Computed values

- Mg3Ti4Al (P4/mmm): mBEEF density of states within about 0.2 eV of the Fermi level 0.742 states/eV per atom
- Ti3Se4Te2 (P3m1): r2SCAN+rVV10 density of states within about 0.2 eV of the Fermi level 0.323 states/eV per atom
- Ti4ZnCoN2 (Amm2), biaxially strained by -1.2% in the (010) plane: DFT (r2SCAN) density of states within about 0.2 eV of the Fermi level 0.554 states/eV per atom, energy relative to the unstrained cell 4.755 meV/atom, mean in-plane stress, positive in tension -5.434 GPa
- Hf2SnSe4Te2 (P3m1), with the lattice vectors of Hf2TiSe4Te2: HSE06+D3(BJ) density of states within about 0.2 eV of the Fermi level 0.127 states/eV per atom
- Z-phase TaCrN (P4/nmm), biaxially strained by +1.5% in the (001) plane: optB88-vdW density of states within about 0.2 eV of the Fermi level 0.388 states/eV per atom, energy relative to the unstrained cell 11.56 meV/atom, mean in-plane stress, positive in tension 10.40 GPa
- Pd2In3 (P-3m1): DFT (r2SCAN) density of states within about 0.2 eV of the Fermi level 0.280 states/eV per atom
- CaPd2PSb (I4mm): HISS density of states within about 0.2 eV of the Fermi level 0.286 states/eV per atom
- TiRuRh2 (P4/mmm): DFT (LDA) density of states within about 0.2 eV of the Fermi level 1.032 states/eV per atom, mean Fermi velocity 4.087 10⁵ m/s